Calculated properties

At the DFT-PBEsol level, CdIn2PbO6 [R3] shows a bulk modulus of 146 GPa.